{"formula": "a-Hf0.78Zr0.22Ox", "xc": "r²SCAN+rVV10", "remark": "a learned potential made the glass", "mass density [g cm⁻³]": 8.62}
{"formula": "amorphous In50Hf24Zn14Sn12 oxide", "xc": "r²SCAN+rVV10", "remark": "a learned potential made the glass", "mass density [g cm⁻³]": 7.35}
{"formula": "amorphous Ge39Te61", "xc": "r²SCAN+rVV10", "remark": "a learned potential made the glass", "mass density [g cm⁻³]": 5.524, "modulus of elasticity [GPa]": 26.382, "average nearest-neighbor bond length [angstrom]": 2.708, "energy of formation from the elements [eV/atom]": 0.058}
{"formula": "a-Ge0.28Sb0.16Te0.56", "xc": "r²SCAN+rVV10", "remark": "a learned potential made the glass", "mass density [g cm⁻³]": 5.675, "modulus of elasticity [GPa]": 23.605, "mean coordination": 2.856, "average nearest-neighbor bond length [angstrom]": 2.795, "energy of formation from the elements [eV/atom]": 0.043}
{"formula": "a-Sn0.64Ga0.2Si0.16O1.9", "xc": "r²SCAN+rVV10", "remark": "a learned potential made the glass", "mass density [g cm⁻³]": 5.61}
{"formula": "Ni0.66Si0.08B0.15P0.11 metallic glass", "xc": "DFT (r2SCAN)", "remark": "a learned potential made the glass", "mass density [g cm⁻³]": 7.47}
{"formula": "a-Si0.09As0.21Sb0.4Se0.3", "xc": "r²SCAN+rVV10", "remark": "a learned potential made the glass", "mass density [g cm⁻³]": 5.06}
{"formula": "a-Ge0.13Te0.32Se0.55", "xc": "r²SCAN+rVV10", "remark": "a learned potential made the glass", "mass density [g cm⁻³]": 4.81}